Calculated properties

Calculations on H2O2 on the (111) surface of rhodium precovered with 3.0 CH2CHCH2 species per nm² (surface cell area 1.01 nm²) with optB88-vdW//rev-vdW-DF2 (remark: the same calculation in rev-vdW-DF2 missed its lab check on clean surfaces; an adsorbed state may be short-lived) yield a change in adsorption energy from the clean surface (positive if weaker) of 0.02 eV.